Calculated properties

SmRh3C (space group Pm-3m), (110) surface, ending in SmRhC over 2 Rh and, on the other side, ending in 2 Rh over SmRhC / r2SCAN / averaged surface energy E_surf 2.13 J/m2 / average of the principal surface stresses (mean of both faces, tension positive) 2.7 N/m
α-MnMoO₄ (space group C2/m), (001) slab, terminated by O over Mo and, on the other side, terminated by 2 O over Mn / r2SCAN+U / averaged surface energy E_surf 0.40 J/m2 / average of the principal surface stresses (mean of both faces, tension positive) 1.0 N/m
BiInTe₂ (space group R3̄m), (101̄1) slab, terminated by In over Te and, on the other side, terminated by Te over Bi / r2SCAN+rVV10 / averaged surface energy E_surf 0.45 J/m2 / average of the principal surface stresses (mean of both faces, tension positive) 0.5 N/m
PrV₂Al₂₀ (space group Fd3̄m), (100) slab, terminated by 4 Al over Al and, on the other side, terminated by 2 Al over PrAl₄ / r2SCAN / averaged surface energy E_surf 1.17 J/m2 / average of the principal surface stresses (mean of both faces, tension positive) 2.5 N/m
Ni₅O₈ (space group C2/m), (110) slab, terminated by O over Ni and, on the other side, terminated by O over O / r2SCAN+U / averaged surface energy E_surf 1.33 J/m2 / energy of the lowest unoccupied surface state below the CBM 0.45 eV / average of the principal surface stresses (mean of both faces, tension positive) 0.4 N/m
Y₆In₂O (space group Fm3̄m), (110) slab, terminated by 4 Y over Y₂In₂O and, on the other side, terminated by Y₂In₂O over 4 Y / r2SCAN / averaged surface energy E_surf 1.16 J/m2 / average of the principal surface stresses (mean of both faces, tension positive) 1.3 N/m
Mo2AlC (space group R3m), (0001) surface, ending in Mo over C, Mo and Al and, on the other side, ending in Al over Mo / r2SCAN / averaged surface energy E_surf 2.44 J/m2 / average of the principal surface stresses (mean of both faces, tension positive) 1.7 N/m
La₅Ru₂Sn (space group I4/mcm), (001) slab, terminated by Sn over 2 La and, on the other side, terminated by 2 La over LaRu₂ / r2SCAN / averaged surface energy E_surf 0.81 J/m2 / average of the principal surface stresses (mean of both faces, tension positive) 0.2 N/m
Ba₅Ga₂Al₃Sn (space group P6̄m2), (101̄1) slab, terminated by Ba over half a plane of Ba and GaAl₂Sn and, on the other side, terminated by half a plane of Ba over Al / r2SCAN / averaged surface energy E_surf 0.67 J/m2 / average of the principal surface stresses (mean of both faces, tension positive) 0.8 N/m
Co₂₁Ga₂B₆ (space group Fm3̄m), (111) slab, terminated by 7 Co over Co and, on the other side, terminated by Co over Ga / r2SCAN / averaged surface energy E_surf 2.21 J/m2 / average of the principal surface stresses (mean of both faces, tension positive) 2.2 N/m
ZnGeAs2 (space group R3m), (0001) surface, ending in Zn over As and, on the other side, ending in As over Ge / r2SCAN / averaged surface energy E_surf 0.40 J/m2 / average of the principal surface stresses (mean of both faces, tension positive) 0.1 N/m
WMo3S8 (space group P-6m2), (0001) surface, ending in S over Mo, S, S, Mo, S, S and Mo and, on the other side, ending in S over W / r2SCAN+rVV10 / averaged surface energy E_surf 0.20 J/m2 / work of cleavage 24.6 meV/Å² / average of the principal surface stresses (mean of both faces, tension positive) 0.0 N/m
CsUZrTe5 (space group Pmma), (001) surface, ending in Te over Cs and, on the other side, ending in U over 4 Te / r2SCAN+rVV10 / averaged surface energy E_surf 0.62 J/m2 / average of the principal surface stresses (mean of both faces, tension positive) -1.3 N/m
Pd₅SbAs (space group P4/mmm), (001) slab, terminated by 2 Pd over As and, on the other side, terminated by PdSb over 2 Pd / r2SCAN / averaged surface energy E_surf 1.07 J/m2 / average of the principal surface stresses (mean of both faces, tension positive) 2.6 N/m
luzonite-type In₀.₂₅Ga₀.₇₅P, (210) slab, terminated by P over InGa and, on the other side, terminated by P over 2 Ga / r2SCAN / averaged surface energy E_surf 1.08 J/m2 / energy of the lowest unoccupied surface state below the CBM 0.38 eV / average of the principal surface stresses (mean of both faces, tension positive) 2.0 N/m
Ba₃Rh₂RuO₉ (space group R3m), (011̄2) slab, terminated by half a plane of O over BaO / r2SCAN / averaged surface energy E_surf 1.06 J/m2 / average of the principal surface stresses (mean of both faces, tension positive) 0.6 N/m
YCr4Al8 (space group I4/mmm), (100) surface, ending in YAl4 over Al and, on the other side, ending in Al over Al and 4 Cr / r2SCAN / averaged surface energy E_surf 1.50 J/m2 / average of the principal surface stresses (mean of both faces, tension positive) 0.9 N/m
AgBS₂ (space group I4̄2d), (103) slab, terminated by half a plane of S over Ag / r2SCAN / averaged surface energy E_surf 0.32 J/m2 / energy of the lowest unoccupied surface state below the CBM 0.58 eV / average of the principal surface stresses (mean of both faces, tension positive) 0.5 N/m
ζ′-Ag₂Ga, (112̄0) slab, terminated by 2 Ag over 3 Ga and, on the other side, terminated by Ag over 2 Ag / r2SCAN / averaged surface energy E_surf 0.87 J/m2 / average of the principal surface stresses (mean of both faces, tension positive) 0.9 N/m
HfFe4Al8 (space group I4/mmm), (110) surface, ending in 2 Fe over 2 Al and, on the other side, ending in 2 Al over 2 Al and HfFe2 / r2SCAN / averaged surface energy E_surf 2.11 J/m2 / average of the principal surface stresses (mean of both faces, tension positive) 1.1 N/m
Y₂CdGe₂ (space group P4/mbm), (100) slab, terminated by Cd over Ge and, on the other side, terminated by Ge over Y / r2SCAN / averaged surface energy E_surf 1.14 J/m2 / average of the principal surface stresses (mean of both faces, tension positive) 0.7 N/m
CuMnCrO₄ (space group Imma), (011) slab, terminated by Mn over Cu and, on the other side, terminated by Cu over 3 O / r2SCAN / averaged surface energy E_surf 1.44 J/m2 / average of the principal surface stresses (mean of both faces, tension positive) -0.8 N/m
Nb₆MoMn (space group I4/mmm), (101) slab, terminated by half a plane of Nb over Mn and, on the other side, terminated by half a plane of Nb over Nb, Nb and Mo / r2SCAN / averaged surface energy E_surf 2.53 J/m2 / average of the principal surface stresses (mean of both faces, tension positive) 2.1 N/m
YNiSn (space group P6̄2m), (0001) slab, terminated by Y₃Ni over Ni₂Sn₃ and, on the other side, terminated by Ni₂Sn₃ over Y₃Ni / r2SCAN / averaged surface energy E_surf 1.55 J/m2 / average of the principal surface stresses (mean of both faces, tension positive) 0.4 N/m